Calculated properties

ωB97M-V//ωB97X-D3(BJ) gives the gas-phase dissociation GaMe2(NEt2)⁻ → GaMe2⁻ + NEt2 (remark: not checked against measurements; the ion is at best metastable) a dissociation energy at 0 K of 2.13 eV.
PW6B95-D3(BJ)//ωB97X-D3(BJ) gives the gas-phase reaction MoOF4 + SiCl(OSiH3)3 → Mo(OSi(OSiH3)3)ClF4 (second reactant: a molecular model of a chloride; surface modeled: silica) (remark: not checked against measurements) a reaction enthalpy at 298 K of -2.0 kJ/mol.
r2SCAN-D4//ωB97X-D3(BJ) predicts that the gas-phase DEA pathway of InH3(NH3) with InH3⁻ as the ionic fragment and NH3 as the neutral fragment (remark: not checked against measurements) has a thermochemical threshold energy at 0 K of 0.08 eV.
LAK on r2SCAN geometries predicts that an O atom (bonded to 2 In and 2 Zn; 3.15 Å from the defect) at an O vacancy (charge 0; the missing O was bonded to 2 In and 2 Zn; nearest metals In at 1.7 Å, Zn at 2.2 Å, In at 2.4 Å, Zn at 2.6 Å and Zn at 3.3 Å) in amorphous In-Zn-O with In:Zn = 2:1 (remark: such values missed their lab check; a learned potential made the glass) has a quadrupole coupling C_Q of ¹⁷O of -1.85 MHz.
r2SCAN + T-matrix and Boltzmann transport predicts that gallium-site phosphorus (P(Ga)) in GaAs (neutral, defect concentration 1 × 10²⁰ cm⁻³) (remark: this method missed its lab check) has a mean phonon-defect scattering rate from the mass change alone (0.5 THz) of 0.0033 ns⁻¹, a mean phonon-defect scattering rate from the mass change alone (1 THz) of 0.061 ns⁻¹, a mean phonon-defect scattering rate from the mass change alone (1.5 THz) of 0.41 ns⁻¹, a mean phonon-defect scattering rate from the mass change alone (2 THz) of 2.6 ns⁻¹, a mean phonon-defect scattering rate from the mass change alone (3 THz) of 18 ns⁻¹ and a mean phonon-defect scattering rate from the mass change alone (4 THz) of 3.4 ns⁻¹.
r2SCAN ΔSCF on r2SCAN+rVV10 geometries gives a C atom (in a molecule with no bond to the surface; bonded to 2 H and 2 C; one of 2 alike) of intact adsorbed tricarbonyl(1,3-cyclohexadiene)ruthenium on amorphous SiO2 with a surface OH density of 4.1 nm⁻² (adsorbed at an areal density of 0.69/nm²) (remark: not checked against measurements; one small patch, and a learned potential made the glass; the surface is metastable, as it has a lower form) a core-level C 1s binding-energy shift (relative to C bonded to 2 H and 2 C in gaseous Ru(chd)(CO)3) of -0.47 eV, an initial-state part of the C 1s shift (relative to C bonded to 2 H and 2 C in gaseous Ru(chd)(CO)3) of 0.19 eV and a final-state (screening) part of the C 1s shift (relative to C bonded to 2 H and 2 C in gaseous Ru(chd)(CO)3) of -0.66 eV.
r2SCAN+rVV10 predicts that a SrRuO3/t-PbTiO3 (P4mm)/SrRuO3 (001) junction with SrO-terminated electrodes at zero bias (short circuit) (17 cation planes thick, ending in TiO2, cubic perovskite SrRuO3 strained to fit the film, abrupt single-domain model, with Sn in place of all the outermost cations at its top interface, at the bottom electrode) (remark: this method missed its lab check; sensitive to spin; a band edge is near the Fermi level in r2SCAN+rVV10, so carriers may spill into the film; carriers spilled into the film in r2SCAN+rVV10, so barriers and fields reflect a pinned band edge, not the interface; includes any change in the interface's bonding) has a change in the electron barrier on polarization switching (pointing away from the electrode minus toward it) of 1.54 eV, a change in the electron barrier on polarization switching (pointing away from the electrode minus toward it, scaled to a thick film) of 3.20 eV and an effective screening length of 0.154 Å.
HSE06 (relaxed in HSE06) gives a substitutional fluorine impurity (F_O) in amorphous In-Ga-Zn-O of composition In:Ga:Zn = 1:1:2 (O site with nearest neighbors before doping at 1.94 and 2.00 Å (Zn), 2.12 Å (In) and 2.14 Å (Ga), E_C − E_F = 0, energies referred to ½F2 and ½O2) (remark: a learned potential made the glass; not checked against measurements; one site in one model) a formation energy (charge -1) of 0.59 eV.
r2SCAN+SOC predicts that tetragonal LaOsSi3 [I4mm, no. 107] (cell and coordinates from the r²SCAN meta-GGA) has a mean Fermi velocity of 5.71 ×10⁵ m/s.
TASK on r2SCAN geometries gives the antiphase boundary on (110) in AlAs [F-43m] (after sliding sideways from the ideal structure, under 3% tensile strain along the plane's normal, counting the work against that constant stress, repeated every 31 Å) (remark: not checked against measurements) a calculated band gap without the fault of 2.318 eV.
rev-vdW-DF2//r2SCAN+rVV10 gives the reaction SiH2(g) + CH3* → CH2(SiH3)* (insertion in a surface bond) at a surface Si atom on otherwise H-covered (0001) surface of 4H-SiC (H adsorbed on a neighbouring Si atom, 0.98 nm² slab cell) (remark: not checked against measurements; a structure isn't fully relaxed) an adsorption energy before reaction (negative if bound) of -0.32 eV and a reaction energy (from the separated reactants to the product) of -2.28 eV.
ωB97M-V//ωB97X-D3(BJ) predicts that the gas-phase ion-pair formation e⁻ + AsF2Br → AsF2⁺ + Br⁻ + e⁻ (remark: not checked against measurements) has a thermochemical threshold energy at 0 K of 8.56 eV.
r2SCAN+rVV10 gives Be/Hf co-substituted wurtzite AlN with cation-site fractions of 25% Be and 25% Hf (fully relaxed, single Al24Be12Hf12N48 SQS) (remark: this method missed its lab check) an electromechanical coupling kt² of 16.5 %.
PBE0-D4//rev-vdW-DF2 gives the reaction 2 VOF3(s) = V2F6O2(g) (layer structure, SG P21/c, 4 f.u./primitive cell) (remark: the same calculation in rev-vdW-DF2 missed its lab check on differences between like compounds; the volume may be wrong, to judge by measurements) a static sublimation energy (no vibrations) of 85.9 kJ/mol and a sublimation enthalpy at 298 K of 81.4 kJ/mol.
LDA on r2SCAN+rVV10 geometries predicts that an m-HfO2 (100) slab in vacuum (P21/c, 6 cation layers) (Cl substituted for O at 2 Cl per O, 1 O replaced per 27 Å² on each face) (remark: not checked against measurements) has a surface energy (mean of both faces, relative to the crystal and free HCl and H2O at 0 K) of 1.15 J/m², an energy relative to the bulk monoclinic (P21/c) phase and free HCl and H2O at 0 K of 324.9 meV per cation, an energy change from the bare film (per O replaced by 2 Cl, taking up HCl and giving off H2O, negative if favorable) of -1.506 eV and a magnitude of the difference between its faces' vacuum levels of 0.00 eV.
a collision-limit estimate on r2SCAN-D4//PBE0-D3(BJ) predicts that the gas-phase reaction HfEt4 → HfEt3 + Et (remark: not checked against measurements) has a log10 of an upper bound on the high-pressure rate constant in s⁻¹ (200 °C) of -12.6, a log10 of an upper bound on the high-pressure rate constant in s⁻¹ (300 °C) of -7.0 and a log10 of an upper bound on the high-pressure rate constant in s⁻¹ (400 °C) of -3.1.
harmonic transition-state theory on RPBE//rev-vdW-DF2 gives the reaction TiCl3* → TiCl2* + Cl* on Al-terminated Al3Ti(110) a log10 of the forward rate constant in s⁻¹ (200 °C) of 9.6, a log10 of the forward rate constant in s⁻¹ (300 °C) of 10.2, a log10 of the forward rate constant in s⁻¹ (400 °C) of 10.6 and a log10 of the backward rate constant in s⁻¹ (300 °C, per site at unit coverages) of 11.2.
ωB97M-V//PBE0-D3(BJ) predicts that the gas-phase reaction Si(iPr)(OMe)3 → Si(OMe)3 + iPr has a bond dissociation enthalpy at 298 K of 382.0 kJ/mol, a Gibbs energy of reaction at 298 K and 1 bar of 323 kJ/mol, a Gibbs energy of reaction at 500 K and 1 bar of 282 kJ/mol and a Gibbs energy of reaction at 700 K and 1 bar of 241 kJ/mol.
GGA-PBEsol gives the wurtzite polymorph of GaN with 4.17 vacancies per 100 cation sites charge-balanced by 4.17 vacancies per 100 N sites (Ga46N46 supercell, zero stress) a lattice constant a of 3.194 Å and a lattice constant c of 5.210 Å.
r²SCAN gives the V_Mo–F complex in cubic Mo3Al [Pm-3n, no. 223] (1 Al and 2 Mo around the fluorine atom) a vibrational energy ħω of F in the fixed host (lowest of three modes) of 29 meV, a vibrational energy ħω of F in the fixed host (middle of three modes) of 35 meV and a vibrational energy ħω of F in the fixed host (highest of three modes) of 39 meV.
optB86b-vdW on r2SCAN geometries predicts that W on Ta's site in Ta4N3 [I4/mmm] (an ordered alloy, the lowest of the inequivalent sites, rich limits set by the pure elements or spontaneous vacancies, ignoring other compounds) (remark: not checked against measurements) has a solution energy (Ta-rich, W from bulk W) of 1.09 eV and a solution energy (N-rich, W from bulk W) of 0.30 eV.
PW6B95-D3(BJ)//ωB97X-D3(BJ) gives the gas-phase reaction MoH2Cp2 + Si(O)(OSiH3)2 → MoH(OSiH(OSiH3)2)Cp2 (second reactant: a molecular model of a silanone, which is an Si=O; surface modeled: silica) (remark: not checked against measurements) an activation enthalpy at 298 K (from separated reactants, singlet path) of -42.7 kJ/mol.
r²SCAN gives GaAs (space group F-43m) doped with 3.4×10²⁰ cm⁻³ Zn occupying 1.56% of the Ga sublattice (periodic neutral impurities, r2SCAN lattice of the undoped host) (remark: not checked against measurements) a calculated change in the band gap from the dopants' lattice strain alone of 0.005 eV.
B2GP-PLYP-D3(BJ)//ωB97X-D3(BJ) predicts that the ionizing electron collision that splits a free RuBr molecule to give Br + Ru⁺ + 2e (remark: not checked against measurements; includes a large, rough spin-orbit shift; an atom's spin-orbit lowering may be too small) has a thermochemical threshold energy at 0 K of 10.39 eV.
GGA-PBEsol gives ZrO2 in the polar orthorhombic Pca2_1 structure with Y replacing 12.5% and Ce replacing 6.25% of the cations, charge-balanced by vacancies on 3.12% of the O sites (unstressed, one Zr26Y4Ce2O62 special quasi-random structure, single-domain, long axis labelled 1, positive 3 along the polarization relative to the fluorite parent phase) (remark: not checked against measurements; the polar phase is strongly distorted) a piezoelectric constant e33 of -0.25 C/m², a piezoelectric constant e31 of 0.53 C/m², a piezoelectric constant e32 of -0.59 C/m², a piezoelectric constant e15 of 0.09 C/m² and a piezoelectric constant e24 of 0.95 C/m².
HSE06 on r2SCAN geometries gives an O atom (bonded to 2 In and 1 Ga; 2.58 Å from the defect) at interstitial H (charge +1; as a hydroxyl; nearest metals Ga at 2.4 Å, Ga at 2.5 Å, In at 2.5 Å, In at 2.6 Å and Ga at 3.1 Å) in amorphous In-Ga-O with In:Ga = 1:1 (remark: such values missed their lab check; a learned potential made the glass) a quadrupole coupling C_Q of ¹⁷O of 5.32 MHz.
ωB97M-V//ωB97X-D3(BJ) gives the gas-phase RhF6···AlH(CH3)2 adduct formed prior to ligand exchange to RhHF5 and Al(CH3)2F (on the quartet potential energy surface) (remark: not checked against measurements) an enthalpy at 298 K relative to the separated reactants of -385.3 kJ/mol.
rev-vdW-DF2//r2SCAN+rVV10 predicts that iPrOH adsorbed on hydroxylated rutile SnO2(110), with 4.7 terminal OH and 4.7 bridging OH per nm² (coverage 0.78 per nm², intact) (remark: not checked against measurements; depends on the slab's thickness) has an adsorption energy (negative if bound) of -0.76 eV.
PBEsol on r2SCAN+rVV10 geometries gives the Sr2ZrO4 member of the Ruddlesden-Popper homologous series ((001)-oriented film under 0% biaxial strain, space group P42/ncm, axes of the ideal Ruddlesden-Popper cell with a ≤ b) (remark: this method missed its lab check) an optical permittivity along a of 4.22, an optical permittivity along b of 4.22 and an optical permittivity along c of 4.18.
r²SCAN predicts that the SnS-type GeS monolayer (relaxed from an initially polar configuration at a biaxial strain of +2%) (remark: not checked against measurements) has a valence band maximum relative to the vacuum above of -5.393 eV and a conduction band minimum relative to the vacuum above of -3.236 eV.
r2SCAN+rVV10 predicts that CoCp2 adsorbed on hydroxylated anatase TiO2(001), with 4.7 terminal OH per nm² (undissociated, 0.78 molecules/nm²) (remark: the gap nearly closes, so it's sensitive to the cell and method; the real surface's reconstruction is left out) has a net Bader charge on the adsorbate of 0.74 e, a vacuum level shift on adsorption of -2.27 eV and a magnitude of the adsorbate's Hirshfeld spin moment of 0.22 μB.
r2SCAN+rVV10 with HSE06 band edges gives oxygen-site fluorine (F(O)) in alpha-SnO (remark: this method missed its lab check) a highest stable charge of 1 e and a lowest stable charge of 0.00 e.